HSE06 gives a substitutional Zn impurity (ZnSi) in diamond cubic Si in Fd3̄m (charge 0, spin 1, about C3v symmetry, nucleus: Si with 1 Zn at 2.34 Å and 3 Si at 2.34 Å, 2.34 Å from the atom with the most spin) (remark: the ground state is unsure; sensitive to the k-mesh; rough, as it's sensitive to the k-mesh; the isotropic part lacks core polarization) an isotropic ²⁹Si hyperfine parameter A_iso of 11.1 MHz and a ²⁹Si anisotropic HFCC A_aniso (A∥ = A_iso + 2A_aniso) of 0.71 MHz.